Computed values

We ran r2SCAN meta-GGA on the rhombohedral ScInF6 (10-14) surface in R-3, rhombohedral (2 F termination above ScInF2, from the bulk band edges) and found that its electron affinity is 4.86 eV.
We ran r2SCAN meta-GGA on the (01-1) surface of NH4Zn4(NH3)(PO4)3 in P-1 (ending in H (out of H2O) over O, HO (out of H2O) and N, from the bulk band edges) and found that its electron affinity is 2.33 eV.
We ran r2SCAN meta-GGA on the (105) surface plane of Ba$_{4}$Sn$_{3}$O$_{10}$ in I4/mmm (terminated by a half layer of Ba$_{2}$O, with O beneath, from the bulk band edges) and found that its electron affinity is 2.57 eV.
We ran r2SCAN meta-GGA on the (31$\bar{1}$) surface plane of Ca$_{2}$Ge$_{3}$O$_{8}$ in C2/m (terminated by 2 O, with Ge beneath, from the bulk band edges) and found that its electron affinity is 3.22 eV.
We ran r2SCAN meta-GGA on the (10$\bar{1}$1) surface plane of Ca$_{3}$CoIrO$_{6}$ in R$\bar{3}$c (O-terminated, with CaCo beneath, from the bulk band edges) and found that its electron affinity is 3.37 eV.
When the (100) surface plane of Mg$_{6}$NiO$_{8}$ in Fm$\bar{3}$m (O-terminated, with Mg$_{4}$O$_{2}$ beneath, from the bulk band edges) is calculated with r2SCAN+U, the electron affinity is 3.85 eV.
When the (010) surface of V4OF11 in P1 (ending in 2 F over V2OF, from the bulk band edges) is calculated with HSE06 hybrid DFT, the electron affinity is 5.86 eV.
When the (100) surface of CaB2O(OH)6·2H2O in P-1 (ending in H over O, from the bulk band edges) is calculated with r2SCAN+rVV10, the electron affinity is 1.05 eV.
When the (10$\bar{1}$1) surface plane of Ba$_{2}$H$_{3}$I in P$\bar{3}$m1 (terminated by a half layer of H, with H and Ba$_{2}$I beneath, from the bulk band edges) is calculated with r2SCAN meta-GGA, the electron affinity is 1.51 eV.
When the (20-1) surface of K2SmP2S7 in C2 (ending in S over SmS3, from the bulk band edges) is calculated with HSE06 hybrid DFT (remark: 4f levels left out), the electron affinity is 2.82 eV.
When the (001) surface plane of tetragonal lanthanum oxychloride in P4/nmm (Cl-terminated, with La beneath, from the bulk band edges) is calculated with r2SCAN meta-GGA, the electron affinity is 2.91 eV.
When the (100) surface plane of MgAgAs-type TiPtGe (TiGe-terminated, with Pt beneath, from the bulk band edges) is calculated with HSE06 hybrid DFT, the electron affinity is 3.04 eV.